First-principles data

DFT (r2SCAN) run on amorphous In-Ga oxide (In:Ga = 2:1), O atom (bonded to 3 In and 1 Ga; 3.29 Å from the defect) at an O vacancy (charge +2; the missing O was bonded to 3 In and 1 Ga; nearest metals In at 2.4 Å, Ga at 2.5 Å, In at 2.5 Å, In at 2.6 Å and Ga at 3.3 Å) (remark: such values missed their lab check; a learned potential made the glass; includes a lasting rearrangement of the glass) finished: ¹⁷O quadrupole coupling constant (C_Q) = 3.55 MHz, EFG asymmetry parameter η = 0.31